Simulation summary

compound  space group  system  method  remark  result
TiMoS3Se  P3m1  neutral Se-on-Mo antisite, 24-atom cell  r²SCAN+D3(BJ)  doubtful: the average over energy may be far from the value at the Fermi level itself, and can even change the other way  near-Fermi-level density of states (DOS, window half-width ≈ 0.4 eV) 0.314 states/eV per atom
LaYNb2O8  C2  neutral O vacancy (site 1 of 4), 24-atom cell  DFT-PBEsol  -  average displacement of first-nearest-neighbor atoms away from the defect site 0.025 angstrom; maximum atomic displacement in the host lattice 0.132 angstrom